Calculated properties

PbSeCl (space group C2/m, No. 12); r2SCAN + spin-orbit coupling; valence spin splitting 0.00 meV; valence spin splitting coefficient α 0.00 eV Å; conduction spin splitting 0.00 meV; conduction spin splitting coefficient α 0.00 eV Å
C14H11KO4 (space group C2/c, No. 15); r2SCAN + spin-orbit coupling; valence spin splitting 0.00 meV; valence spin splitting coefficient α 0.00 eV Å; conduction spin splitting 0.00 meV; conduction spin splitting coefficient α 0.00 eV Å
C6H13NO3 (space group P-1, No. 2); r2SCAN + spin-orbit coupling; valence spin splitting 0.00 meV; valence spin splitting coefficient α 0.00 eV Å; conduction spin splitting 0.00 meV; conduction spin splitting coefficient α 0.00 eV Å
Hf4Ca3SrO12 (space group Pm, No. 6); r2SCAN + spin-orbit coupling; valence spin splitting 0.00 meV; valence spin splitting coefficient α 0.11 eV Å; conduction split off energy 0.24 eV; conduction spin splitting 0.00 meV; conduction spin splitting coefficient α 0.07 eV Å
GaCoCu2O4 (space group P-3m1, No. 164); r2SCAN + spin-orbit coupling; valence spin splitting 0.00 meV; valence spin splitting coefficient α 0.00 eV Å; conduction spin splitting 0.00 meV; conduction spin splitting coefficient α 0.00 eV Å
C5H4O2N2 (space group P21/m, No. 11); r2SCAN + spin-orbit coupling; valence spin splitting 0.00 meV; valence spin splitting coefficient α 0.00 eV Å; conduction spin splitting 0.00 meV; conduction spin splitting coefficient α 0.00 eV Å
Hf4CaN6 (space group Cmcm, No. 63); r2SCAN + spin-orbit coupling; valence spin splitting 0.00 meV; valence spin splitting coefficient α 0.00 eV Å; conduction spin splitting 0.00 meV; conduction spin splitting coefficient α 0.00 eV Å
H3O4N (space group Pna21, No. 33); r2SCAN + spin-orbit coupling; valence spin splitting 0.00 meV; conduction spin splitting 0.00 meV
SrAlB3O6F2 (space group P21/c); r2SCAN + spin-orbit coupling; valence spin splitting 0.00 meV; valence spin splitting coefficient α 0.00 eV Å; conduction spin splitting 0.00 meV; conduction spin splitting coefficient α 0.00 eV Å
Bi2Ca2Ra2O (space group I4/mmm, No. 139); r2SCAN + spin-orbit coupling; valence spin splitting 0.00 meV; valence spin splitting coefficient α 0.00 eV Å; conduction spin splitting 0.00 meV; conduction spin splitting coefficient α 0.00 eV Å
BaSi6ON8 (space group Imm2); r2SCAN + spin-orbit coupling; valence spin splitting 0.00 meV; conduction spin splitting 0.00 meV
RaH4P2O4 (space group Ccce, No. 68); r2SCAN + spin-orbit coupling; valence spin splitting 0.00 meV; valence spin splitting coefficient α 0.00 eV Å; conduction spin splitting 0.00 meV; conduction spin splitting coefficient α 0.00 eV Å
ReCdO4Br (space group C2/m, No. 12); r2SCAN + spin-orbit coupling; valence spin splitting 0.00 meV; valence spin splitting coefficient α 0.00 eV Å; conduction spin splitting 0.00 meV; conduction spin splitting coefficient α 0.00 eV Å
PaK5S5 (space group C2/m, No. 12); r2SCAN + spin-orbit coupling; valence spin splitting 0.00 meV; valence spin splitting coefficient α 0.00 eV Å; conduction spin splitting 0.00 meV; conduction spin splitting coefficient α 0.00 eV Å
ScNa3Cl6 (space group P21/c, No. 14); r2SCAN + spin-orbit coupling; valence spin splitting 0.00 meV; valence spin splitting coefficient α 0.00 eV Å; conduction spin splitting 0.00 meV; conduction spin splitting coefficient α 0.00 eV Å
Mo2YTlO8 (space group P-3m1, No. 164); r2SCAN + spin-orbit coupling; valence spin splitting 0.00 meV; valence spin splitting coefficient α 0.00 eV Å; conduction spin splitting 0.00 meV; conduction spin splitting coefficient α 0.00 eV Å